DFT results

* zinc-blende GaAs [F-43m], S on As's site next to interstitial H, charge +1, spin 1/2, about C3v symmetry, nucleus: As with 4 Ga at 2.44 to 2.45 Å, 8.52 Å from the atom with the most spin, mean of 3 alike: r2SCAN on HSE06 geometries (remark: this charge is never the stable one; the isotropic part lacks core polarization; in a test radical the isotropic part was over 25% off the all-electron value) ⁷⁵As isotropic hyperfine coupling constant a_iso 25.4 MHz, ⁷⁵As anisotropic HFCC (A∥ − A_iso)/2 5.17 MHz